## monoclinic ErTlP2Se6 (P2_1, #4)
r²SCAN+rVV10 results
lowest Γ-point optical vibrational wavenumber: 34 cm-1
wavenumber of the highest vibrational mode at the Brillouin zone center with TO–LO splitting: 509 cm-1
mean polar phonon frequency: 67 cm-1

## rhombohedral GaSbO3 (R3m, #160)
r²SCAN+rVV10 results
lowest Γ-point optical vibrational wavenumber: 190 cm-1
wavenumber of the highest vibrational mode at the Brillouin zone center with TO–LO splitting: 692 cm-1

## Ga2SnSiS6 (P1)
r²SCAN+rVV10 results
lowest Γ-point optical vibrational wavenumber: 70 cm-1
wavenumber of the highest vibrational mode at the Brillouin zone center with TO–LO splitting: 591 cm-1
mean polar phonon frequency: 115 cm-1

## alpha-GeTe (R3m, #160)
r²SCAN+rVV10 results
lowest Γ-point optical vibrational wavenumber: 98 cm-1
wavenumber of the highest vibrational mode at the Brillouin zone center with TO–LO splitting: 169 cm-1